We ran PET-OMat-S (machine-learned potential) on Sc₉Ni₂Pd [#71] and found that its atomic volume is 20.5 Å^3/atom. We ran LDA on Si₅C₂Ge₃ [#160] (pressure: 2 GPa) and found that its atomic volume is 15.6 Å^3/atom. When Bi₄S₄I₃Cl [#8] is calculated with SCAN0, the calculated minimum vertical band gap is 3.094 eV. When AgAl₄ [#166] (keeping the CoAl₄ lattice) is calculated with r2SCAN (remark: without LO-TO splitting), the highest Γ-point phonon frequency is 431 cm⁻¹.